Relaxed structures from a DFT study of Ru(CH3C(CH)CHC(CH2)CH3) adsorbed on Ru(10-15) precovered with 13.3 O per nm²

They can include metastable forms and reference structures, such as a clean host or a free molecule. Learned potentials proposed many of the starting structures, and made any amorphous part.

A slab (C7H10O18Ru81), relaxed in rev-vdW-DF2 with the first 40 atoms held:
116
Lattice="12.5651 0 0 -1.1695 10.7792 0 0 0 25" pbc="T T F"
Ru 6.883 0.747 6
Ru 6.591 3.442 6
Ru 6.299 6.136 6
Ru 6.006 8.831 6
Ru 0.308 0.034 6.134
Ru 0.016 2.728 6.134
Ru -0.276 5.423 6.134
Ru -0.569 8.118 6.134
Ru 4.544 1.856 6.803
Ru 4.252 4.551 6.803
Ru 3.96 7.246 6.803
Ru 3.667 9.941 6.803
Ru 10.535 1.143 6.937
Ru 10.242 3.838 6.937
Ru 9.95 6.533 6.937
Ru 9.657 9.227 6.937
Ru 2.498 0.271 7.607
Ru 2.205 2.966 7.607
Ru 1.913 5.661 7.607
Ru 1.621 8.355 7.607
Ru 8.196 2.252 7.741
Ru 7.903 4.947 7.741
Ru 7.611 7.642 7.741
Ru 7.318 10.337 7.741
Ru 0.159 1.381 8.411
Ru -0.134 4.075 8.411
Ru -0.426 6.77 8.411
Ru -0.718 9.465 8.411
Ru 6.149 0.667 8.544
Ru 5.857 3.362 8.544
Ru 5.564 6.057 8.544
Ru 5.272 8.752 8.544
Ru 10.385 2.49 9.214
Ru 10.092 5.185 9.214
Ru 9.8 7.88 9.214
Ru 9.508 10.574 9.214
Ru 3.81 1.777 9.348
Ru 3.518 4.471 9.348
Ru 3.225 7.166 9.348
Ru 2.933 9.861 9.348
Ru 8.351 0.902 10.005
Ru 8.057 3.603 9.996
Ru 7.768 6.291 10.001
Ru 7.457 8.993 9.992
Ru 1.773 0.169 10.142
Ru 1.454 2.898 10.107
Ru 1.165 5.564 10.104
Ru 0.886 8.295 10.136
Ru 5.945 2.007 10.813
Ru 5.36 7.407 10.828
Ru 11.987 1.302 10.916
Ru 11.688 3.994 10.912
Ru 5.691 4.708 10.872
Ru 11.402 6.686 10.924
Ru 11.106 9.379 10.896
Ru 5.104 10.093 10.88
Ru 3.986 0.443 11.7
Ru 3.685 3.124 11.658
Ru 3.404 5.826 11.672
Ru 3.109 8.513 11.659
Ru 9.716 2.417 11.791
Ru 9.405 5.107 11.781
Ru 9.14 7.796 11.788
Ru 8.834 10.502 11.773
Ru 1.542 1.58 12.364
Ru 1.245 4.226 12.394
Ru 0.975 6.847 12.364
Ru 0.608 9.606 12.479
Ru 7.573 0.818 12.573
Ru 7.302 3.522 12.57
Ru 6.991 6.201 12.552
Ru 6.738 8.937 12.556
Ru 12.181 0.09 13.198
O 9.442 0.996 13.199
O 9.158 3.747 13.209
O 8.845 6.382 13.204
Ru 11.343 7.895 13.218
O 8.627 9.135 13.21
Ru 11.927 2.661 13.306
O 2.511 3.002 13.324
Ru 11.633 5.331 13.308
O 2.231 5.675 13.332
O 1.936 8.338 13.273
O 2.799 0.343 13.399
Ru 5.384 1.964 13.369
Ru 5.057 4.648 13.404
Ru 4.468 10.028 13.413
Ru 4.761 7.336 13.456
O 6.622 7.552 14.006
O 7.237 2.147 14.058
O -0.458 9.475 14.194
O 12.002 1.244 14.679
O 4.824 3.27 14.69
O 11.728 3.986 14.678
O 4.542 5.902 14.728
O 11.366 6.73 14.682
O 4.218 8.704 14.711
O 5.037 0.589 14.811
Ru 3.213 0.715 15.43
H 1.564 3.727 16.054
H 3.31 4.022 16.325
H 1.873 8.983 16.391
C 1.535 10.026 16.412
H -0.84 8.778 16.648
H 10.786 10.299 16.551
C 2.409 3.548 16.735
H 0.492 1.706 16.858
C 0.326 10.592 16.881
C 1.47 1.227 16.954
C 2.627 2.082 16.99
C -0.938 9.794 17.047
H 4.769 2.212 17.143
C 3.917 1.543 17.28
H 2.178 4.037 17.698
H 4.05 0.753 18.021
H 11.396 9.733 18.123

A slab (C7H10O18Ru81), relaxed in rev-vdW-DF2 with the first 40 atoms held:
116
Lattice="12.5651 0 0 -1.1695 10.7792 0 0 0 25" pbc="T T F"
Ru 6.883 0.747 6
Ru 6.591 3.442 6
Ru 6.299 6.136 6
Ru 6.006 8.831 6
Ru 0.308 0.034 6.134
Ru 0.016 2.728 6.134
Ru -0.276 5.423 6.134
Ru -0.569 8.118 6.134
Ru 4.544 1.856 6.803
Ru 4.252 4.551 6.803
Ru 3.96 7.246 6.803
Ru 3.667 9.941 6.803
Ru 10.535 1.143 6.937
Ru 10.242 3.838 6.937
Ru 9.95 6.533 6.937
Ru 9.657 9.227 6.937
Ru 2.498 0.271 7.607
Ru 2.205 2.966 7.607
Ru 1.913 5.661 7.607
Ru 1.621 8.355 7.607
Ru 8.196 2.252 7.741
Ru 7.903 4.947 7.741
Ru 7.611 7.642 7.741
Ru 7.318 10.337 7.741
Ru 0.159 1.381 8.411
Ru -0.134 4.075 8.411
Ru -0.426 6.77 8.411
Ru -0.718 9.465 8.411
Ru 6.149 0.667 8.544
Ru 5.857 3.362 8.544
Ru 5.564 6.057 8.544
Ru 5.272 8.752 8.544
Ru 10.385 2.49 9.214
Ru 10.092 5.185 9.214
Ru 9.8 7.88 9.214
Ru 9.508 10.574 9.214
Ru 3.81 1.777 9.348
Ru 3.518 4.471 9.348
Ru 3.225 7.166 9.348
Ru 2.933 9.861 9.348
Ru 8.358 0.912 9.998
Ru 8.046 3.598 9.973
Ru 7.772 6.295 9.997
Ru 7.463 8.989 10.01
Ru 1.768 0.162 10.124
Ru 1.468 2.919 10.124
Ru 1.178 5.546 10.114
Ru 0.883 8.309 10.127
Ru 5.959 2.003 10.838
Ru 5.672 4.711 10.832
Ru 5.368 7.414 10.836
Ru 5.087 10.082 10.825
Ru 11.995 1.308 10.937
Ru 11.686 3.994 10.898
Ru 11.406 6.684 10.938
Ru 11.106 9.381 10.893
Ru 3.7 3.133 11.644
Ru 4.001 0.408 11.707
Ru 3.408 5.822 11.656
Ru 3.11 8.526 11.66
Ru 9.699 2.426 11.79
Ru 9.403 5.098 11.79
Ru 9.131 7.796 11.778
Ru 8.838 10.51 11.775
Ru 0.996 6.904 12.344
Ru 1.592 1.534 12.357
Ru 7.283 3.52 12.459
Ru 1.211 4.219 12.524
Ru 6.961 6.207 12.545
Ru 0.601 9.616 12.5
Ru 7.548 0.828 12.55
Ru 6.771 8.932 12.658
Ru 12.181 0.067 13.207
O 9.411 1.048 13.188
Ru 11.916 2.565 13.228
O 9.091 3.715 13.237
Ru 11.605 5.43 13.23
O 8.819 6.383 13.188
Ru 11.328 7.926 13.217
O 8.701 9.122 13.21
O 2.587 2.97 13.309
O 2.268 5.732 13.3
O 1.946 8.365 13.278
O 2.841 0.323 13.417
Ru 5.423 1.986 13.386
Ru 5.12 4.643 13.4
Ru 4.723 7.315 13.491
Ru 4.451 10.026 13.451
O 6.589 7.477 14.043
O 6.306 10.304 14.067
O -0.447 9.476 14.226
O 0.153 4.1 14.264
O 11.954 1.297 14.675
O 4.544 5.84 14.739
O 11.324 6.679 14.669
O 4.084 8.637 14.709
O 5.093 0.645 14.85
O 5.21 3.273 14.754
Ru 3.255 0.701 15.447
H 1.848 3.804 16.053
H 3.597 3.976 16.391
H 1.794 8.969 16.391
C 1.516 10.029 16.431
H 10.793 10.464 16.538
H -0.912 8.902 16.685
H 0.608 1.826 16.81
C 2.651 3.563 16.764
C 1.557 1.297 16.941
C 0.34 10.658 16.894
C 2.76 2.084 17.012
C -0.965 9.93 17.059
H 4.904 2.056 17.202
C 4 1.455 17.32
H 2.423 4.061 17.723
H 4.063 0.646 18.051
H 11.351 9.907 18.133

A slab (C7H10O18Ru81), relaxed in rev-vdW-DF2 with the first 40 atoms held:
116
Lattice="12.5651 0 0 -1.1695 10.7792 0 0 0 25" pbc="T T F"
Ru 6.883 0.747 6
Ru 6.591 3.442 6
Ru 6.299 6.136 6
Ru 6.006 8.831 6
Ru 0.308 0.034 6.134
Ru 0.016 2.728 6.134
Ru -0.276 5.423 6.134
Ru -0.569 8.118 6.134
Ru 4.544 1.856 6.803
Ru 4.252 4.551 6.803
Ru 3.96 7.246 6.803
Ru 3.667 9.941 6.803
Ru 10.535 1.143 6.937
Ru 10.242 3.838 6.937
Ru 9.95 6.533 6.937
Ru 9.657 9.227 6.937
Ru 2.498 0.271 7.607
Ru 2.205 2.966 7.607
Ru 1.913 5.661 7.607
Ru 1.621 8.355 7.607
Ru 8.196 2.252 7.741
Ru 7.903 4.947 7.741
Ru 7.611 7.642 7.741
Ru 7.318 10.337 7.741
Ru 0.159 1.381 8.411
Ru -0.134 4.075 8.411
Ru -0.426 6.77 8.411
Ru -0.718 9.465 8.411
Ru 6.149 0.667 8.544
Ru 5.857 3.362 8.544
Ru 5.564 6.057 8.544
Ru 5.272 8.752 8.544
Ru 10.385 2.49 9.214
Ru 10.092 5.185 9.214
Ru 9.8 7.88 9.214
Ru 9.508 10.574 9.214
Ru 3.81 1.777 9.348
Ru 3.518 4.471 9.348
Ru 3.225 7.166 9.348
Ru 2.933 9.861 9.348
Ru 8.36 0.907 9.992
Ru 8.058 3.6 10.012
Ru 7.772 6.297 9.993
Ru 7.463 8.985 9.976
Ru 1.753 0.159 10.11
Ru 1.47 2.911 10.13
Ru 1.177 5.557 10.127
Ru 0.867 8.303 10.112
Ru 5.954 2.027 10.832
Ru 5.671 4.691 10.831
Ru 5.369 7.39 10.838
Ru 5.083 10.097 10.829
Ru 12 1.281 10.948
Ru 11.706 3.992 10.905
Ru 11.418 6.708 10.945
Ru 11.098 9.391 10.933
Ru 4.002 0.436 11.647
Ru 3.115 8.528 11.648
Ru 3.711 3.135 11.663
Ru 3.41 5.806 11.66
Ru 9.724 2.405 11.783
Ru 9.43 5.125 11.782
Ru 9.085 7.817 11.775
Ru 8.784 10.479 11.777
Ru 1.586 1.495 12.36
Ru 1.003 6.967 12.372
Ru 7.546 0.814 12.533
Ru 1.224 4.223 12.48
Ru 6.969 6.219 12.542
Ru 6.659 8.899 12.476
Ru 0.656 9.6 12.509
Ru 7.356 3.524 12.636
O 9.402 0.985 13.181
Ru 11.943 2.552 13.198
O 9.28 3.734 13.209
Ru 11.633 5.451 13.203
O 8.831 6.446 13.187
O 8.45 9.095 13.219
Ru 12.172 0.027 13.29
O 2.87 0.329 13.312
O 2.551 2.965 13.282
O 2.262 5.722 13.291
Ru 11.32 7.953 13.281
O 2.008 8.388 13.335
Ru 4.814 7.345 13.405
Ru 4.529 10.016 13.397
Ru 5.315 1.935 13.489
Ru 5.026 4.644 13.493
O 7.181 2.083 14.034
O 6.883 4.897 14.035
O 0.152 4.098 14.219
O 11.721 1.371 14.644
O 5.172 0.451 14.741
O 4.668 3.237 14.734
O 4.544 6.046 14.749
O 11.317 6.618 14.673
O 10.747 9.346 14.677
O 4.612 8.678 14.769
Ru -0.063 9.829 15.286
H 2.486 7.176 15.673
H 0.853 6.454 15.868
C 1.606 7.113 16.323
H 3.571 2.101 16.402
H 2.93 9.433 16.36
C 1.306 0.452 16.512
C 1.024 8.458 16.641
C 1.878 9.605 16.614
H 0.699 1.344 16.695
C 2.641 0.182 16.814
H 11.558 7.751 16.825
C -0.355 8.61 17.001
H 4.659 0.892 17.126
C 3.631 1.27 17.119
H 1.922 6.641 17.27
H -0.64 9.252 17.84
H 3.386 1.675 18.116

A slab (C7H10O18Ru81), relaxed in rev-vdW-DF2 with the first 40 atoms held:
116
Lattice="12.5651 0 0 -1.1695 10.7792 0 0 0 25" pbc="T T F"
Ru 6.883 0.747 6
Ru 6.591 3.442 6
Ru 6.299 6.136 6
Ru 6.006 8.831 6
Ru 0.308 0.034 6.134
Ru 0.016 2.728 6.134
Ru -0.276 5.423 6.134
Ru -0.569 8.118 6.134
Ru 4.544 1.856 6.803
Ru 4.252 4.551 6.803
Ru 3.96 7.246 6.803
Ru 3.667 9.941 6.803
Ru 10.535 1.143 6.937
Ru 10.242 3.838 6.937
Ru 9.95 6.533 6.937
Ru 9.657 9.227 6.937
Ru 2.498 0.271 7.607
Ru 2.205 2.966 7.607
Ru 1.913 5.661 7.607
Ru 1.621 8.355 7.607
Ru 8.196 2.252 7.741
Ru 7.903 4.947 7.741
Ru 7.611 7.642 7.741
Ru 7.318 10.337 7.741
Ru 0.159 1.381 8.411
Ru -0.134 4.075 8.411
Ru -0.426 6.77 8.411
Ru -0.718 9.465 8.411
Ru 6.149 0.667 8.544
Ru 5.857 3.362 8.544
Ru 5.564 6.057 8.544
Ru 5.272 8.752 8.544
Ru 10.385 2.49 9.214
Ru 10.092 5.185 9.214
Ru 9.8 7.88 9.214
Ru 9.508 10.574 9.214
Ru 3.81 1.777 9.348
Ru 3.518 4.471 9.348
Ru 3.225 7.166 9.348
Ru 2.933 9.861 9.348
Ru 8.366 0.902 9.992
Ru 8.052 3.6 10.011
Ru 7.778 6.303 9.993
Ru 7.477 8.986 9.969
Ru 1.748 0.158 10.11
Ru 1.468 2.911 10.131
Ru 1.171 5.56 10.128
Ru 0.858 8.303 10.108
Ru 5.944 2.031 10.843
Ru 5.661 4.686 10.843
Ru 5.384 7.405 10.824
Ru 5.101 10.087 10.817
Ru 11.998 1.282 10.949
Ru 11.703 3.992 10.905
Ru 11.42 6.709 10.949
Ru 11.104 9.394 10.936
Ru 3.978 0.439 11.629
Ru 3.386 5.793 11.644
Ru 3.105 8.527 11.64
Ru 3.708 3.134 11.664
Ru 9.719 2.402 11.78
Ru 9.426 5.129 11.782
Ru 9.079 7.818 11.779
Ru 8.779 10.478 11.779
Ru 1.584 1.498 12.361
Ru 1.01 6.976 12.38
Ru 7.555 0.829 12.523
Ru 1.222 4.227 12.48
Ru 6.982 6.205 12.529
Ru 0.667 9.599 12.518
Ru 6.631 8.894 12.571
Ru 7.34 3.522 12.651
O 9.401 0.989 13.184
Ru 11.939 2.556 13.198
O 9.271 3.733 13.203
Ru 11.633 5.455 13.207
O 8.831 6.443 13.192
O 8.496 9.099 13.207
Ru 12.176 0.032 13.29
O 2.88 0.336 13.308
O 2.548 2.968 13.284
O 2.269 5.724 13.292
Ru 11.326 7.955 13.281
Ru 4.797 7.402 13.356
O 2.036 8.396 13.357
Ru 4.525 9.963 13.351
Ru 5.309 1.918 13.482
Ru 5.016 4.661 13.487
O 7.174 2.074 14.044
O 6.875 4.906 14.043
O 0.152 4.099 14.22
O 5.757 8.801 14.449
O 11.706 1.373 14.641
O 5.2 0.369 14.702
O 4.689 3.242 14.722
O 4.555 6.135 14.706
O 11.329 6.623 14.678
O 10.749 9.35 14.672
Ru -0.062 9.832 15.289
H 2.46 7.172 15.701
H 0.83 6.463 15.917
H 3.53 2.129 16.358
C 1.586 7.124 16.362
H 2.919 9.449 16.393
C 1.294 0.469 16.497
C 1.863 9.62 16.629
H 0.685 1.36 16.673
C 1.009 8.475 16.665
C 2.631 0.202 16.799
H 11.539 7.776 16.845
H 4.657 0.925 17.03
C -0.371 8.634 17.017
C 3.627 1.295 17.068
H 1.907 6.661 17.312
H -0.66 9.285 17.847
H 3.424 1.693 18.076

A slab (C7H10O18Ru81), relaxed in rev-vdW-DF2 with the first 40 atoms held:
116
Lattice="12.5651 0 0 -1.1695 10.7792 0 0 0 25" pbc="T T F"
Ru 6.883 0.747 6
Ru 6.591 3.442 6
Ru 6.299 6.136 6
Ru 6.006 8.831 6
Ru 0.308 0.034 6.134
Ru 0.016 2.728 6.134
Ru -0.276 5.423 6.134
Ru -0.569 8.118 6.134
Ru 4.544 1.856 6.803
Ru 4.252 4.551 6.803
Ru 3.96 7.246 6.803
Ru 3.667 9.941 6.803
Ru 10.535 1.143 6.937
Ru 10.242 3.838 6.937
Ru 9.95 6.533 6.937
Ru 9.657 9.227 6.937
Ru 2.498 0.271 7.607
Ru 2.205 2.966 7.607
Ru 1.913 5.661 7.607
Ru 1.621 8.355 7.607
Ru 8.196 2.252 7.741
Ru 7.903 4.947 7.741
Ru 7.611 7.642 7.741
Ru 7.318 10.337 7.741
Ru 0.159 1.381 8.411
Ru -0.134 4.075 8.411
Ru -0.426 6.77 8.411
Ru -0.718 9.465 8.411
Ru 6.149 0.667 8.544
Ru 5.857 3.362 8.544
Ru 5.564 6.057 8.544
Ru 5.272 8.752 8.544
Ru 10.385 2.49 9.214
Ru 10.092 5.185 9.214
Ru 9.8 7.88 9.214
Ru 9.508 10.574 9.214
Ru 3.81 1.777 9.348
Ru 3.518 4.471 9.348
Ru 3.225 7.166 9.348
Ru 2.933 9.861 9.348
Ru 8.053 3.608 9.985
Ru 7.755 6.29 9.997
Ru 7.457 8.979 10.004
Ru 1.784 0.172 10.146
Ru 8.373 0.909 10.054
Ru 1.46 2.899 10.106
Ru 1.167 5.561 10.102
Ru 0.889 8.303 10.139
Ru 5.956 2.007 10.814
Ru 5.374 7.421 10.844
Ru 5.095 10.09 10.84
Ru 11.96 1.303 10.919
Ru 11.689 4.001 10.904
Ru 5.692 4.704 10.865
Ru 11.402 6.685 10.919
Ru 11.111 9.372 10.888
Ru 4.004 0.434 11.742
Ru 9.706 2.378 11.738
Ru 3.678 3.119 11.673
Ru 3.399 5.823 11.681
Ru 3.096 8.524 11.677
Ru 8.826 10.543 11.727
Ru 9.403 5.129 11.777
Ru 9.145 7.774 11.782
Ru 1.515 1.579 12.37
Ru 1.233 4.223 12.394
Ru 0.968 6.846 12.357
Ru 7.314 3.51 12.537
Ru 6.999 6.19 12.548
Ru 0.586 9.624 12.478
Ru 7.662 0.846 12.587
Ru 6.783 8.957 12.613
Ru 12.103 0.11 13.186
O 9.19 3.691 13.156
O 8.84 6.375 13.238
Ru 11.341 7.884 13.21
O 8.716 9.183 13.172
Ru 11.866 2.657 13.299
O 2.487 2.999 13.331
Ru 11.63 5.331 13.307
O 2.216 5.676 13.335
O 1.897 8.346 13.273
O 2.78 0.347 13.41
Ru 5.399 1.984 13.387
Ru 5.066 4.637 13.399
Ru 4.727 7.327 13.48
Ru 4.463 10.011 13.472
O 7.291 2.186 14.036
O 6.598 7.492 14.002
O 6.363 10.285 14.036
O -0.518 9.504 14.173
O 11.812 1.238 14.668
O 4.809 3.278 14.697
O 11.691 3.985 14.674
O 4.512 5.873 14.727
O 11.375 6.735 14.683
O 4.043 8.621 14.697
O 5.006 0.619 14.828
Ru 3.166 0.761 15.416
H 1.545 3.787 16.007
H 3.286 4.074 16.312
H 1.796 9.033 16.386
C 1.47 10.079 16.399
H 10.718 10.376 16.527
H -0.915 8.85 16.628
C 2.375 3.605 16.705
H 0.441 1.78 16.821
C 1.415 1.292 16.924
C 0.26 10.657 16.858
C 2.58 2.137 16.968
C -1.008 9.867 17.024
H 4.72 2.256 17.146
C 3.862 1.593 17.275
H 2.127 4.096 17.662
H 3.983 0.8 18.014
H 11.326 9.811 18.101

A slab (C7H10O18Ru81), relaxed in rev-vdW-DF2 with the first 40 atoms held:
116
Lattice="12.5651 0 0 -1.1695 10.7792 0 0 0 25" pbc="T T F"
Ru 6.883 0.747 6
Ru 6.591 3.442 6
Ru 6.299 6.136 6
Ru 6.006 8.831 6
Ru 0.308 0.034 6.134
Ru 0.016 2.728 6.134
Ru -0.276 5.423 6.134
Ru -0.569 8.118 6.134
Ru 4.544 1.856 6.803
Ru 4.252 4.551 6.803
Ru 3.96 7.246 6.803
Ru 3.667 9.941 6.803
Ru 10.535 1.143 6.937
Ru 10.242 3.838 6.937
Ru 9.95 6.533 6.937
Ru 9.657 9.227 6.937
Ru 2.498 0.271 7.607
Ru 2.205 2.966 7.607
Ru 1.913 5.661 7.607
Ru 1.621 8.355 7.607
Ru 8.196 2.252 7.741
Ru 7.903 4.947 7.741
Ru 7.611 7.642 7.741
Ru 7.318 10.337 7.741
Ru 0.159 1.381 8.411
Ru -0.134 4.075 8.411
Ru -0.426 6.77 8.411
Ru -0.718 9.465 8.411
Ru 6.149 0.667 8.544
Ru 5.857 3.362 8.544
Ru 5.564 6.057 8.544
Ru 5.272 8.752 8.544
Ru 10.385 2.49 9.214
Ru 10.092 5.185 9.214
Ru 9.8 7.88 9.214
Ru 9.508 10.574 9.214
Ru 3.81 1.777 9.348
Ru 3.518 4.471 9.348
Ru 3.225 7.166 9.348
Ru 2.933 9.861 9.348
Ru 8.336 0.9 9.994
Ru 8.072 3.61 10.021
Ru 7.757 6.307 10.008
Ru 7.468 8.989 10
Ru 1.763 0.193 10.119
Ru 1.459 2.895 10.12
Ru 1.17 5.584 10.112
Ru 0.881 8.266 10.098
Ru 5.997 2.01 10.779
Ru 5.682 4.723 10.796
Ru 5.402 7.406 10.802
Ru 5.097 10.097 10.803
Ru 11.993 1.297 10.939
Ru 11.404 6.713 10.942
Ru 11.109 9.377 10.928
Ru 11.685 3.971 10.955
Ru 4.069 0.51 11.616
Ru 3.793 3.076 11.615
Ru 3.453 5.924 11.648
Ru 3.175 8.438 11.634
Ru 9.37 5.106 11.745
Ru 9.108 7.835 11.734
Ru 8.798 10.5 11.745
Ru 9.652 2.443 11.766
Ru 0.977 6.922 12.338
Ru 0.595 9.659 12.432
Ru 1.186 4.174 12.451
Ru 7.558 0.838 12.611
Ru 1.49 1.496 12.633
Ru 7.319 3.531 12.58
Ru 7.007 6.223 12.624
Ru 6.725 8.917 12.632
O 3.142 4.447 12.991
O 2.535 9.804 12.982
O 9.443 1.04 13.133
O 3.456 1.746 13.1
Ru 11.614 5.359 13.125
O 8.94 6.434 13.173
O 2.759 7.112 13.214
Ru 11.391 8.066 13.195
O 8.654 9.139 13.19
Ru 11.019 10.692 13.195
Ru 11.859 2.789 13.355
Ru 4.422 10.037 13.649
Ru 5.35 1.971 13.713
Ru 5.046 4.636 13.666
Ru 4.73 7.334 13.7
Ru 9.606 3.828 13.916
O 1.453 0.044 14.047
O 1.156 2.918 14.026
O 6.328 10.243 14.049
O 7.292 2.193 14.061
O 7.001 4.838 14.054
O 6.637 7.541 14.063
O 11.525 1.169 14.43
O 5.151 0.556 14.98
O 4.867 3.283 15.003
O 4.56 5.942 14.991
O 4.25 8.664 14.98
C 11.192 3.926 15.156
H 10.186 6.326 15.19
C 11.28 6.392 15.213
H 9.723 8.505 15.268
C 10.786 8.763 15.254
C 11.966 5.145 15.38
H 1.397 7.582 15.406
C -0.792 7.749 15.394
H 1.569 5.488 15.504
H 11.027 9.766 15.614
H 0.754 9.193 15.779
H 11.304 3.112 15.896
C 0.579 8.117 15.904
C 0.749 5.009 16.056
H 1.012 3.951 16.166
H 0.639 7.888 16.981
H 0.708 5.468 17.056

A slab (O18Ru80), relaxed in rev-vdW-DF2 with the first 40 atoms held:
98
Lattice="12.5651 0 0 -1.1695 10.7792 0 0 0 25" pbc="T T F"
Ru 6.883 0.747 6
Ru 6.591 3.442 6
Ru 6.299 6.136 6
Ru 6.006 8.831 6
Ru 0.308 0.034 6.134
Ru 0.016 2.728 6.134
Ru -0.276 5.423 6.134
Ru -0.569 8.118 6.134
Ru 4.544 1.856 6.803
Ru 4.252 4.551 6.803
Ru 3.96 7.246 6.803
Ru 3.667 9.941 6.803
Ru 10.535 1.143 6.937
Ru 10.242 3.838 6.937
Ru 9.95 6.533 6.937
Ru 9.657 9.227 6.937
Ru 2.498 0.271 7.607
Ru 2.205 2.966 7.607
Ru 1.913 5.661 7.607
Ru 1.621 8.355 7.607
Ru 8.196 2.252 7.741
Ru 7.903 4.947 7.741
Ru 7.611 7.642 7.741
Ru 7.318 10.337 7.741
Ru 0.159 1.381 8.411
Ru -0.134 4.075 8.411
Ru -0.426 6.77 8.411
Ru -0.718 9.465 8.411
Ru 6.149 0.667 8.544
Ru 5.857 3.362 8.544
Ru 5.564 6.057 8.544
Ru 5.272 8.752 8.544
Ru 10.385 2.49 9.214
Ru 10.092 5.185 9.214
Ru 9.8 7.88 9.214
Ru 9.508 10.574 9.214
Ru 3.81 1.777 9.348
Ru 3.518 4.471 9.348
Ru 3.225 7.166 9.348
Ru 2.933 9.861 9.348
Ru 8.358 0.913 9.997
Ru 8.047 3.598 9.981
Ru 7.775 6.293 9.996
Ru 7.47 8.988 10.005
Ru 1.762 0.162 10.118
Ru 1.464 2.917 10.118
Ru 1.179 5.546 10.117
Ru 0.883 8.311 10.122
Ru 5.955 2.008 10.842
Ru 5.67 4.705 10.835
Ru 5.367 7.413 10.84
Ru 5.086 10.082 10.832
Ru 11.999 1.306 10.944
Ru 11.685 3.993 10.895
Ru 11.407 6.686 10.938
Ru 11.106 9.385 10.892
Ru 3.996 0.412 11.659
Ru 3.694 3.138 11.654
Ru 3.414 5.826 11.652
Ru 3.128 8.528 11.66
Ru 9.7 2.422 11.792
Ru 9.407 5.103 11.792
Ru 9.135 7.797 11.78
Ru 8.841 10.511 11.78
Ru 0.999 6.919 12.344
Ru 1.599 1.542 12.364
Ru 7.551 0.835 12.544
Ru 7.267 3.513 12.481
Ru 1.217 4.218 12.523
Ru 6.967 6.196 12.541
Ru 0.612 9.616 12.504
Ru 6.769 8.916 12.625
Ru 12.192 0.063 13.231
O 9.407 1.047 13.192
Ru 11.922 2.568 13.234
O 9.088 3.712 13.229
Ru 11.609 5.439 13.231
O 8.824 6.385 13.193
Ru 11.337 7.945 13.225
O 8.693 9.122 13.206
O 2.857 0.319 13.293
O 2.586 2.984 13.313
O 2.275 5.743 13.29
O 1.968 8.368 13.275
Ru 5.405 1.962 13.408
Ru 5.12 4.632 13.409
Ru 4.717 7.322 13.511
Ru 4.438 10.029 13.505
O 6.584 7.477 14.022
O 6.294 10.282 14.027
O -0.437 9.495 14.243
O 0.156 4.109 14.252
O 5.138 0.663 14.742
O 11.953 1.302 14.666
O 4.579 5.84 14.746
O 11.369 6.683 14.661
O 4.072 8.626 14.738
O 5.285 3.299 14.761
